Computed values

compound	space group	method	result
Sc2GeO2	I4/mmm	MACE-MPA-0 (machine-learned potential)	Voigt–Reuss–Hill shear modulus 27.40 GPa; Hill-averaged Young's modulus 71.06 GPa; elastic constant C11 132.3 GPa; elastic constant C12 68.53 GPa; elastic constant C13 16.17 GPa; elastic constant C33 87.70 GPa
K2LiGaF6	#225	DFT (PBEsol)	Voigt–Reuss–Hill shear modulus 27.74 GPa; Hill-averaged Young's modulus 70.54 GPa; elastic constant C11 74.46 GPa; elastic constant C12 39.88 GPa; elastic constant C44 38.08 GPa